| Formula | Symmetry | Case | Method | Remark | Result |
|---|---|---|---|---|---|
| VRu2Zn | Fm-3m | - | HSE06 | - | heat of formation -0.4 eV/atom |
| CaAl₂Te₄ | I422 | +1% biaxial strain in the (110) plane | PBEsol | doubtful | hole effective mass m_h* harmonically averaged over directions 0.461 m_0 |
| CaAgBi₂ | P4/nmm | - | r²SCAN | - | heat of formation -0.4 eV/atom |
| CuS₂O₇ | P-1 | - | r²SCAN | - | total magnetic moment per atom 0.1 Bohr magnetons per atom |
| MnCu4Hg5 | P4/mmm | +2.4% biaxial strain in the (001) plane, other dimensions held | OFR2 | - | total magnetic moment per atom 0.4 Bohr magnetons per atom |
| CdZn3S2Se2 | Pmm2 | - | HSE06 | - | mean atomic volume 23 A^3/atom |
| InYO₂ | Cccm | - | PBEsol | - | computed electronic band gap 0.0 eV |
| MgTiCdGa | Pmmm | - | LDA | - | density of states within about 0.2 eV of the Fermi energy 0.461 states/eV per atom; average Fermi velocity 4.321 10⁵ m/s |
| B7NP6 | I-4m2 | -1.5% biaxial strain in the (001) plane | optB88-vdW | - | computed electronic band gap 0.8 eV |
| ordered ZnSe₀.₂Te₀.₈ | I-4 | - | PBEsol | - | hole effective mass m_h* harmonically averaged over directions 0.190 m_0; shear modulus (VRH average) 24.99 GPa; modulus of elasticity (Hill average) 64.83 GPa; c11 81.21 GPa; c12 36.49 GPa |
| BaGa₂B₂O₇ | R32 | - | PBEsol | - | CBM effective mass 0.57 m_0 |
| CoNiP | P4/nmm | +1.5% biaxial strain in the (100) plane | HSE06 | doubtful: the average over energy may be far from the value at the Fermi level itself, and can even change the other way | density of states within about 0.2 eV of the Fermi energy 0.073 states/eV per atom |